crystal & space group & case & method & remark & result \\
\hline
BaZn$_2$Al$_5$ & Immm, No. 71 & (100) surface, film 6.3 angstroms in thickness & GAM & doubtful & density of states within about 0.2 eV of the Fermi level 0.440 states/eV per atom \\
Nb$_2$CrRuN$_2$ & P4mm, No. 99 & (110) surface, film 8.5 angstroms in thickness & r2SCAN meta-GGA & - & density of states within about 0.2 eV of the Fermi level 0.715 states/eV per atom \\
BaCaCu$_2$Si$_2$ & P-3m1, No. 164 & (11-20) surface, film 6.1 angstroms in thickness & DFT-LDA & - & density of states within about 0.2 eV of the Fermi level 0.782 states/eV per atom \\
Nb$_2$RhAu$_2$ & Immm, No. 71 & - & r2SCAN meta-GGA & - & density of states within about 0.2 eV of the Fermi level 0.671 states/eV per atom \\
CaCoMnGe$_2$ & I-4m2, No. 119 & - & r2SCAN meta-GGA & doubtful & density of states within about 0.2 eV of the Fermi level 0.332 states/eV per atom; spin polarisation near the Fermi level -0.41 %; largest spin moment on one atom 3.212 μB \\
ScPt$_5$Zn$_4$ & P4/mmm, No. 123 & (101) surface, film 11.4 angstroms in thickness & SOGGA & - & density of states within about 0.2 eV of the Fermi level 0.311 states/eV per atom \\
Y$_5$Au$_4$Al & P4/mmm, No. 123 & (110) surface, film 7.5 angstroms in thickness & r2SCAN meta-GGA & doubtful & density of states within about 0.2 eV of the Fermi level 0.724 states/eV per atom \\
Co$_2$PtNi$_3$Al$_6$ & P2/m, No. 10 & (100) surface, film 18.3 angstroms in thickness & AM05 & - & density of states within about 0.2 eV of the Fermi level 0.554 states/eV per atom; spin polarisation near the Fermi level -1.75 %; largest spin moment on one atom 0.306 μB \\
Ca$_2$Pd$_2$Ag & Immm, No. 71 & - & OFR2 & - & density of states within about 0.2 eV of the Fermi level 0.324 states/eV per atom \\
α-Po & - & (311) surface, film 5.0 angstroms in thickness & HSE06 hybrid DFT & - & density of states within about 0.2 eV of the Fermi level 0.525 states/eV per atom \\
ZrNbCAs & P-3m1, No. 164 & (11-20) surface, film 5.0 angstroms in thickness & r2SCAN meta-GGA & - & density of states within about 0.2 eV of the Fermi level 0.530 states/eV per atom \\
SrZn$_2$In & R3m, No. 160 & (11-20) surface, film 6.6 angstroms in thickness & r2SCAN meta-GGA & doubtful & density of states within about 0.2 eV of the Fermi level 0.493 states/eV per atom \\
BaPd$_2$GeAs & I4/mmm, No. 139 & (100) surface, film 8.8 angstroms in thickness & r2SCAN meta-GGA & - & density of states within about 0.2 eV of the Fermi level 0.467 states/eV per atom \\
ZrMo$_4$ & I4/m, No. 87 & (100) surface, film 10.7 angstroms in thickness & DFT (PBEsol) & - & density of states within about 0.2 eV of the Fermi level 0.907 states/eV per atom \\
Zr8N2O3 & C2/m & (110) surface, 16.4 Å film & vdW-DF-cx & - & density of states within about 0.2 eV of the Fermi level 0.629 states/eV per atom \\
CaRh2GeP & I4mm & (100) surface, 6.0 Å film & r2SCAN meta-GGA & doubtful & density of states within about 0.2 eV of the Fermi level 0.464 states/eV per atom \\